First-principles data

With a fit to the RPA's screening (on r2SCAN's bands), we obtain for rhombohedral AgInF4 (space group R-3m, rhombohedral) a range-separation parameter of 1.44 Å⁻¹. Calculations on monoclinic InMoO (space group P2/m, monoclinic) with DFT-r2SCAN yield a formation enthalpy of -1.0 eV atom⁻¹. With r2SCAN+DMFT at 600 K with J = 0.6 eV and a fixed double counting, we obtain for tetragonal YFe4Al8 (space group I4/mmm, tetragonal) (j: 0.6, double counting: fixed, bands: r2scan, kelvin: 600) a minimum of the magnetic-ion character at the VBM and at the CBM (DMFT, 0 if gapless or if the gap is set by a wide band) of 0.00 %. Calculations on tetragonal Co2SiO4 (cobalt orthosilicate) (space group I-42d, tetragonal) with DFT-r2SCAN yield a formation enthalpy of -1.9 eV atom⁻¹. When Co2SiO4 (Pnma) is measured, the formation enthalpy is -353 kcal/mol (single crystal, 298 K). Calculations on cubic LiPd2H4 (space group Fd-3m, cubic) with DFT-r2SCAN yield a volume of 9 Å3/atom. With r2SCAN+DMFT at 600 K with a fixed double counting, paramagnetic, we obtain for rhombohedral Ni3Mo8N12 (space group R-3, rhombohedral) a DMFT-calculated electronic gap of the paramagnet of 0.0 eV and a largest instantaneous local magnetic moment along one axis from DMFT of 1.67 Bohr magnetons. With derived from DFT (r2SCAN), we obtain for orthorhombic Na2Se2O7 (space group Pnma, orthorhombic) an energy gap Eg of the r²SCAN calculation used as input to G₀W₀ of 4.13 eV. With G₀W₀@HSE06 with spin-orbit coupling, we obtain for In2GeTe (space group I-42d) a signed inversion gap at the G0W0 level (negative when bands are inverted) of 0.49 eV, a class margin from G₀W₀ quasiparticle energies of 0.49 eV and a lasting inversion energy from one-shot GW of 0.49 eV.